At the r2SCAN+rVV10 level, MgZn3O4 (Pmn21) shows a mass density of 5.04 g cm⁻³, an energy relative to competing phases of 30 meV atom⁻¹ and a cohesive energy of 4.26 eV/atom.